Calculated properties

HfRu$_2$Al$_{10}$ in Cmcm, #63
functional: r²SCAN
density of states at the Fermi energy: 0.19 per eV per atom

Ba$_2$PtAu in Amm2, #38
functional: r²SCAN
avg. Bader charge (Ba): 1.23 e
avg. Bader charge (Pt): -1.37 e
avg. Bader charge (Au): -1.09 e

osmium tetrabromide in Pbca, #61, 189Os Mössbauer spectrum
functional: r2SCAN+rVV10
osmium isomer shift δ$_{IS}$ (rel. to Ir-189 source): 1.01 mm/s

BaSb$_2$O$_4$ in C2/m, #12
functional: r2SCAN+rVV10 shifted to the HSE06 gap
photon energy hν at the 1 per micron onset of direct absorption: 4.30 eV
theoretical absorption onset relative to the band gap: 0.23 eV
photon energy hν at the 10 per micron onset of direct absorption: 4.52 eV
direct-transition absorption coefficient α(589 nm): 0.00 per μm
ideal PCE at 0.5 μm absorber thickness (direct transitions only): 0.0 %

Nb$_2$FeCo$_9$ in P4/mmm, #123
functional: r²SCAN
shortest Co–Co bond length: 2.48 Å
d$_{NN}$(Fe–Co): 2.48 Å
d$_{NN}$(Nb–Co): 2.54 Å

KSnVO$_5$ in C2/c, #15
functional: r²SCAN
m$_e$* (DOS): 1.2 m_e
effective density of states for electrons at T = 300 K: 3.2e+19 per cm³
ΔE to next CB: 0.89 eV
effective hole mass: 6.0 m_e
m*$_{DOS}$,h: 10 m_e
effective density of states at the valence band edge at 300 K: 8.4e+20 per cm³

Nb$_4$N$_5$ in I4/m, #87
functional: r²SCAN
unscreened Drude plasma energy: 5.05 eV
minimum principal-axis bare plasma energy ħω_p,min: 2.90 eV
energy of the lowest plasmon mode: 15.50 eV
interband transition threshold: 0.62 eV
negative of the ratio of the real to the imaginary part of the permittivity at 633 nm: 0.27
absorptance averaged over the solar spectrum in the opaque limit: 39 %

cascandite (CaScSi$_3$O$_8$(OH))
functional: r²SCAN
bulk modulus B: 87 GPa

Fe$_3$Pa(BO$_3$)$_4$ in P1, #1
functional: r2SCAN+U shifted to the HSE06 gap
theoretical absorption onset relative to the band gap: 0.08 eV
photon energy hν at the 10 per micron onset of direct absorption: 2.07 eV
ideal PCE at 0.5 μm absorber thickness (direct transitions only): 27.3 %

LaGdCu$_2$O$_2$Te$_2$ in P4mm, #99
functional: r²SCAN
gadolinium 4f occupation number per atom: 7.1
centroid of the occupied Gd 4f PDOS (E$_{VBM}$ = 0): -5.39 eV
copper 3d occupation number per atom: 9.9
centroid of the occupied Cu 3d PDOS (E$_{VBM}$ = 0): -2.49 eV
oxygen 2p occupation number per atom: 4.8
centroid of the occupied O 2p PDOS (E$_{VBM}$ = 0): -4.32 eV

TbAgSe2 in I41md
functional: r²SCAN
average volume per atom: 24.9 A^3/atom

Sr$_3$Pt$_4$Sb$_4$ in Immm, #71
functional: r2SCAN+rVV10
orbital-resolved DOS at E$_F$ for Sr 4d (eV⁻¹ per Sr atom): 0.17
orbital-resolved DOS at E$_F$ for Pt 5d (eV⁻¹ per Pt atom): 0.24
orbital-resolved DOS at E$_F$ for Sb 5s (eV⁻¹ per Sb atom): 0.040
orbital-resolved DOS at E$_F$ for Sb 5p (eV⁻¹ per Sb atom): 0.30

Rb2KMnO4 in Imm2
functional: r2SCAN+U
total magnetic moment per atom: 0.25 Bohr magnetons per atom

LiSrTa2O6F in Imma
functional: r2SCAN + SOC
SOC-induced valence-band spin splitting: 0.00 meV
valence-band linear Rashba/Dresselhaus spin-splitting coefficient: 0.00 eV Å
conduction-band spin splitting: 0.00 meV
spin-splitting coefficient α$_{CB}$: 0.00 eV Å

Ta5Nb4Rh2 in C2/m
functional: r²SCAN
elastic shear modulus: 70.3 GPa
Young's modulus: 190 GPa
Poisson ratio: 0.35
density ρ: 13 g/cc
bulk modulus of elasticity: 211 GPa
universal anisotropy index A^U: 0.09

La$_4$RuAu$_3$ in Pm, #6
functional: r²SCAN
lanthanum 5d occupation number per atom: 2.2
mean energy of the filled lanthanum 5d states measured from the Fermi level: -2.18 eV
lanthanum 4f occupation number per atom: 0.2
mean energy of the filled lanthanum 4f states measured from the Fermi level: -2.08 eV
ruthenium 4d occupation number per atom: 7.4
mean energy of the filled ruthenium 4d states measured from the Fermi level: -1.89 eV

Na$_2$Sb$_4$O$_7$ in C2/c, #15
functional: r²SCAN
V$_{zz}$(Na): 1.97 ×10²¹ V/m²
asymmetry parameter η of the Na EFG tensor: 0.24
Na quadrupolar coupling constant C$_Q$ (absolute value): 4.96 MHz
Na NQR frequency ν$_{NQR}$ (highest line): 2.50 MHz

AgPdSe$_2$ in R3m, #160
functional: r²SCAN
formation enthalpy: -0.18 eV per atom

Ta$_4$BTe$_5$ in C2/m, #12
functional: r²SCAN
average QTAIM atomic volume of Ta: 14.9 Å3
average QTAIM atomic volume of B: 13.0 Å3
average QTAIM atomic volume of Te: 31.7 Å3

K2NpSe3 in C2/m
functional: r2SCAN+rVV10
magnitude of m$_s$(Np) with SOC: 2.90 Bohr magnetons

TiOsGe in Ima2, #46
functional: r²SCAN
density of states at the Fermi energy: 0.27 per eV per atom

SmGdO$_2$Se in P3m1, #156
functional: r²SCAN
remark: 4f levels left out
distance to the convex hull: 1 meV/atom
density ρ: 7.58 g/cc
net magnetic moment excluding Sm 4f moments: 0.00 μB per formula unit

stannous oxide in I4/m, #87
functional: HSE06
theoretical direct gap E$_g$^dir: 1.86 eV
theoretical E$_g$^SOC: 1.61 eV
theoretical minimum vertical band gap in the presence of SOC: 1.85 eV
experiment: SnO (P4/nmm): smallest direct gap 2.27 eV, band gap 0.7 eV

EuPdGe$_3$ in I4mm, #107
functional: r²SCAN
formation enthalpy: -0.60 eV per atom